Calculated properties

Crystal & Symmetry & Functional & Remark & Result \\
\hline
Zn4GaAlAs2Se4 & C222 & G0W0 with spin-orbit coupling & - & calculated band gap 2.16 eV \\
Cs2MgCl4 & Pnma & r2SCAN+rVV10 & - & formation enthalpy -2.32 eV per atom \\
Cd3Al2Si3O12 & Ia-3d & DFT (r2SCAN) & - & calculated band gap 3.88 eV \\
Nb2PdS4 & R-3m & r2SCAN+rVV10 & - & theoretical density 5.39 g/cc; energy above the convex hull of competing phases 63 meV atom⁻¹; E_coh 5.38 eV per atom; total density of states (TDOS) at E_F 0.69 per eV per atom \\
OsSi2P4(11-2) slab & Pc & DFT (r2SCAN) & may be polar & γ_surf 1.59 J/m² \\
Mn(TeO4)(TeO3) & P-3 & r2SCAN+U+rVV10 & - & formation enthalpy -1.10 eV per atom \\
TiZnSb & P4/nmm & DFT (r2SCAN) & the magnetic order is undecided & maximum local magnetic moment 0.27 μB; magnetic polarization J 0.07 T; Fermi-level spin polarization magnitude 42 %; min(E_non-FM) − E_FM 2 meV per magnetic atom \\
Ta7Se2S & C2/m & r2SCAN+rVV10 & - & average volume per atom 17.9 Å3/atom \\
Mg5InGa6Al3Te20 & C2 & hybrid DFT (HSE06) & - & calculated minimum vertical gap between the valence and conduction bands 2.44 eV; calculated band gap with SOC 2.08 eV \\
Nd2Rh2Al(111) slab & Fdd2 & RPBE & on the Nd side of (111), next to Al, Nd and Rh & final-state energy E_FS for N2 dissociation (adjacent fragments, RPBE) -0.45 eV \\
K2ZnSiSe4 & I-42m & DFT (r2SCAN) & - & shear modulus μ 17 GPa; E-modulus 41 GPa \\
Cu2PdO4 & C2/m & DFT (r2SCAN) & the magnetic order is undecided & maximum local magnetic moment 0.09 μB; magnetic polarization J 0.05 T; Fermi-level spin polarization magnitude 70 %; min(E_non-FM) − E_FM 3 meV per magnetic atom \\
Li2CuAlSiS5 & C222_1 & hybrid DFT (HSE06) & - & calculated band gap 2.91 eV \\
BaCu3GeO & I4/mmm & r2SCAN+rVV10 & - & formation enthalpy -0.87 eV per atom \\
YFe11Ga & P4/nmm & DFT (r2SCAN) & - & net magnetic moment μ 2.26 μ_B/atom \\
SrBi2S4 & Pnma & hybrid DFT (HSE06) & - & net magnetic moment μ 0.00 μ_B/atom \\